First-principles data

compound, system, method, remark, ¹⁷O a_iso [MHz], ¹⁷O hyperfine coupling Axx (smallest-magnitude principal value) [MHz], ¹⁷O HFC tensor principal value of intermediate magnitude [MHz], largest-magnitude principal value of the ¹⁷O hyperfine tensor [MHz]
"InGaZnO4 (amorphous, low density, 5.53 g/cm³)", "O atom (neighbours Ga at 1.91 Å (which has 4 O), Zn at 1.91 Å (4 O), In at 2.05 Å (3 O); 2.42 Å from the defect) at an O vacancy holding one H (charge 0; as H on metal; the missing O was bonded to 3 In and 1 Ga; nearest metals Ga at 1.9 Å, In at 2.3 Å, In at 2.5 Å, In at 2.8 Å and In at 2.9 Å)", HSE06 on r²SCAN geometries, not checked against measurements; a learned potential made the glass; this form is never the stable one in HSE06, -30.3, -16.1, -16.6, -58.0